DFT (r2SCAN) run on LiNi₆Si₄(10-12) (space group P-6m2, hexagonal), no spin finished: surface energy = 1.75 J/m2
r2SCAN+rVV10 run on Zn₅Te₄S (space group Imm2, orthorhombic), neutral V_S finished: change of the net moment by a vacancy = 0.00 μB
DFT (r2SCAN) run on chromatite (calcium chromate(VI)) finished: density = 3.17 g/cm³, energy above competing phases = -173 meV/atom, cohesive energy = 5.34 eV/atom; vs experimental value: density = 3.12 g/cm³
DFT (r2SCAN) run on TaVI₆ (space group R3, rhombohedral) (remark: the magnetic order is undecided) finished: net magnetic moment = 0.50 μB/atom
DFT (r2SCAN) run on Pd₆PtIn (space group C2/m, monoclinic) finished: formation energy = -0.26 eV/atom
DFT (r2SCAN) run on Sr₂AlO₄ (space group I4/mmm, tetragonal), neutral V_O, O-rich finished: formation energy = -0.09 eV
hybrid DFT (HSE06) run on Ag₂MgGeS₄ (space group I-4, tetragonal) finished: calculated least direct gap = 2.43 eV
r2SCAN, against HSE06's band edges run on Cu₂In₂SeS₃ (space group C2, monoclinic), Niᵢ finished: defect's donor level, below the conduction-band bottom = 0.25 eV, defect's deepest level, from the nearer band edge = 0.25 eV
DFT (r2SCAN) run on Hf₃ZrN₂ (space group C2/m, monoclinic), neutral V_N, N-rich finished: formation energy = 4.10 eV
DFT (r2SCAN) run on Mn₂Fe₃Ga₃ (space group Pmmm, orthorhombic) finished: volume = 13.1 Å³/atom
r2SCAN+rVV10 run on (As₃S₄)(AsF₆) (space group Pbcm, orthorhombic) finished: density = 3.37 g/cm³, energy above competing phases = 67 meV/atom, cohesive energy = 3.44 eV/atom
DFT (r2SCAN) run on Ti₆Sn₂P (space group P-62m, hexagonal) finished: formation energy = -0.67 eV/atom